formula; space group; functional; result
NpS2I2; C2/m; r2SCAN+rVV10 shifted to the HSE06 gap; "refractive index at long wavelengths 2.31; electronic permittivity 5.34; refractive index at 589 nm 2.73; birefringence at long wavelengths 0.181; birefringence at 589 nm 0.444; onset of direct absorption at 1 per μm 2.11 eV"
NaZr₂(PO₄)₃; R3̄c, No. 167; r2SCAN shifted to the HSE06 gap; "refractive index at long wavelengths 1.65; electronic permittivity 2.72; refractive index at 589 nm 1.67; birefringence at long wavelengths 0.012; birefringence at 589 nm 0.013; Abbe number 49"
Sr₁₆Mn₈O₂₉; P1, No. 1; r2SCAN+U shifted to the HSE06 gap; "refractive index at long wavelengths 2.09; electronic permittivity 4.37; refractive index at 589 nm 2.20; birefringence at long wavelengths 0.025; birefringence at 589 nm 0.053; onset of direct absorption at 1 per μm 2.70 eV"
Y₃Fe₄GaO₁₂; I4̄2d, No. 122; r2SCAN+U shifted to the HSE06 gap; "refractive index at long wavelengths 2.05; electronic permittivity 4.20; refractive index at 589 nm 2.11; birefringence at long wavelengths 0.004; birefringence at 589 nm 0.004; Abbe number 23"
K₅CrCl₈; Cmmm, No. 65; r2SCAN+U+rVV10 shifted to the HSE06 gap; "refractive index at long wavelengths 1.56; electronic permittivity 2.43; refractive index at 589 nm 1.58; birefringence at long wavelengths 0.010; birefringence at 589 nm 0.011; Abbe number 34"
CaPb₃S₄; Cmmm, No. 65; r2SCAN+rVV10 shifted to the HSE06 gap; "refractive index at long wavelengths 3.20; electronic permittivity 10.3; refractive index at 589 nm 3.73; birefringence at long wavelengths 0.046; birefringence at 589 nm 0.114; onset of direct absorption at 1 per μm 1.35 eV"
BaLu₂Te₄; Pnma, No. 62; r2SCAN+rVV10 shifted to the HSE06 gap; "refractive index at long wavelengths 2.76; electronic permittivity 7.62; refractive index at 589 nm 3.13; birefringence at long wavelengths 0.059; birefringence at 589 nm 0.132; onset of direct absorption at 1 per μm 2.21 eV"
Sc2AlCrO6; R3; r2SCAN+U shifted to the HSE06 gap; "refractive index at long wavelengths 2.00; electronic permittivity 3.99; refractive index at 589 nm 2.03; birefringence at long wavelengths 0.050; birefringence at 589 nm 0.053; Abbe number 41"
AgCrF6; P-1; r2SCAN+U+rVV10 shifted to the HSE06 gap; "refractive index at long wavelengths 1.96; electronic permittivity 3.85; refractive index at 589 nm 2.19; birefringence at long wavelengths 0.204; birefringence at 589 nm 0.275; onset of direct absorption at 1 per μm 2.57 eV"
Na₂SrZnSb₂; Pmc2₁, No. 26; r2SCAN+rVV10 shifted to the HSE06 gap; "refractive index at long wavelengths 3.26; electronic permittivity 10.6; refractive index at 589 nm 4.11; birefringence at long wavelengths 0.149; birefringence at 589 nm 0.539; onset of direct absorption at 1 per μm 0.82 eV"
Rb₂Li₂HfTe₄; C222, No. 21; r2SCAN+rVV10 shifted to the HSE06 gap; "refractive index at long wavelengths 2.24; electronic permittivity 5.04; refractive index at 589 nm 2.43; birefringence at long wavelengths 0.035; birefringence at 589 nm 0.059; onset of direct absorption at 1 per μm 2.95 eV"
Li₃Lu(BO₃)₂; P2₁/c, No. 14; r2SCAN shifted to the HSE06 gap; "refractive index at long wavelengths 1.66; electronic permittivity 2.76; refractive index at 589 nm 1.68; birefringence at long wavelengths 0.028; birefringence at 589 nm 0.029; Abbe number 65"